At the optB88-vdW//rev-vdW-DF2 level, the bond-breaking step CH3CH2I* → CH3CHI* + hydrogen adatom on molybdenum (110) with a preadsorbed PF3 density of 3.6 nm⁻² (cell cross-section 1.12 nm^2) (remark: the same calculation in rev-vdW-DF2 missed its lab check on clean surfaces' barriers; the path may rise further; only an estimate, as no saddle converged; further bonds break past the saddle; the top lies below the separated reactants or products) shows an intrinsic activation energy of the surface step, from the adsorbed reactant of 0.73 eV and an activation barrier for the back reaction starting from separately adsorbed products of -1.05 eV.

According to rev-vdW-DF2, the loss of one H atom from adsorbed CH3CNHCH3 to the Co/Si-terminated CoSi2(110) surface, leaving CH3CNHCH2* and H* (remark: this method missed its lab check) has an intrinsic activation energy of the surface step, from the adsorbed reactant of 0.92 eV.

At the r²SCAN+rVV10//rev-vdW-DF2 level, the reaction HfH(cyclo[CCHCHCHCH])Cl* → Hf(cyclo[CCHCHCHCH])Cl* + H* on Hf/N-terminated HfN(100) (remark: the same calculation in rev-vdW-DF2 missed its lab check) shows an intrinsic activation energy of the surface step, from the adsorbed reactant of 1.10 eV.

At the RPBE//rev-vdW-DF2 level, the reaction Al(N(CH3)2)2(Cp)* → Al(N(CH3)2)(Cp)* + N(CH3)2* on Al/Cu-terminated η2-CuAl(001) (axes b < c < a) (remark: an adsorbate's ring lies on the surface, and has nearly left its metal) shows an intrinsic activation energy of the surface step, from the adsorbed reactant of 0.32 eV.

At the RPBE//rev-vdW-DF2 level, the dissociation of adsorbed SiHI2 into adsorbed SiI2 and H on the O-covered, Si-terminated Mo3Si(110) surface (5.9 O nm⁻²) (cell cross-section 1.35 nm^2) (remark: the layer rearranges into a higher form than its reference, and a lower one may exist) shows an intrinsic activation energy of the surface step, from the adsorbed reactant of 0.77 eV.

According to r²SCAN+rVV10//rev-vdW-DF2, *AlH2F → *AlH2 + *F on NiAl(100) (Al-terminated) (remark: the same calculation in rev-vdW-DF2 missed its lab check) has an intrinsic activation energy of the surface step, from the adsorbed reactant of 0.47 eV and a saddle-point energy with respect to the gaseous reactant of -2.47 eV.

According to r²SCAN+rVV10//rev-vdW-DF2, the reaction SiH3N(CH3)2* → N(CH3)2* + SiH3* on Si-terminated NbSi2(10-12) precovered with 7.8 CH3 per nm² (cell cross-section 1.53 nm^2) (remark: the same calculation in rev-vdW-DF2 missed its lab check on clean surfaces' barriers; the surface itself rearranges; the saddle has no imaginary mode on a rigid slab; the layer rearranges into a higher form than its reference, and a lower one may exist; may include a further rebuilding of the surface) has an intrinsic activation energy of the surface step, from the adsorbed reactant of 1.51 eV.

According to optB88-vdW//rev-vdW-DF2, the reaction cyclo[CCHCH(O)CHCH]* → cyclo[CCHCHCHCH]* + O* on Pt(111) (remark: the same calculation in rev-vdW-DF2 missed its lab check) has an intrinsic activation energy of the surface step, from the adsorbed reactant of 0.90 eV.